Au4PtSc5 (101) [P4/mmm], 13.2 Å film
functional: r2SCAN+SOC
calculated band gap: 0.00 eV

AlAs4GaIn3P [C2]
functional: HSE06
calculated band gap: 1.12 eV

B2Ga2InP5 (11-20) [R3m], 3.6 Å film
functional: HSE06
calculated band gap: 2.32 eV

FeNi8Pt2, thin film exposing the (100) face, about 12 Å thick (on the ordered crystal's own axes), with Co for the outermost Pt
functional: HSE06
calculated band gap: 0.00 eV